Calculated properties

1. α-quartz SiO2 in P3221, interstitial B, net spin 1 μB at charge +2 and 0 μB at charge +1, in a metastable form at charge +2: DFT-HSE06 (remark: one charge is never the lowest (negative U); such energies were too low in their lab check) vertical emission energy if radiative (electron capture at charge +2) 4.23 eV, vertical photoionization energy (hole release from charge +2) 3.59 eV
2. ligand redistribution AlH(CH$_3$)$_2$(g) + BBr$_3$(g) → AlH(CH$_3$)Br(g) + BBr$_2$CH$_3$(g): transition-state theory with Eckart tunneling on CCSD(T)//ωB97X-D3(BJ) (remark: not checked against measurements; overstated, as the saddle lies below the reactants; its basis overbinds saddles with such heavy atoms, so the barrier is probably too low) log10 of the rate constant in cm³ molecule⁻¹ s⁻¹ (100 °C, high-pressure limit) -16.4, log10 of the rate constant in cm³ molecule⁻¹ s⁻¹ (200 °C, high-pressure limit) -16.1, log10 of the rate constant in cm³ molecule⁻¹ s⁻¹ (300 °C, high-pressure limit) -15.8, log10 of the rate constant in cm³ molecule⁻¹ s⁻¹ (400 °C, high-pressure limit) -15.6